Calculated properties

amorphous SiO2 with 4.1 OH per nm², reaction [C7H17NO2Si]H* + MoCl5 → [C7H17NO2Si]MoCl4* + HCl at a full inhibitor layer of (3-aminopropyl)triethoxysilane (bound by APTES + H* → SiC7H18NO2* + C2H6O; 1.4 per nm²), 1.45 nm² cell, gas at 10 Pa by transition-state theory on optB88-vdW//r2SCAN+rVV10 (remark: not checked against measurements; an unconfirmed saddle; one patch of a glass that a learned potential made; the separated products may be too high; the slab has a lower form; with estimated vibrations) → log10 of the net rate per site in s⁻¹, ignoring competing reactions (250 °C) 3.3, log10 of the net rate per site in s⁻¹, ignoring competing reactions (400 °C) 2.6, log10 of the net rate per site in s⁻¹, ignoring competing reactions (550 °C) 2.1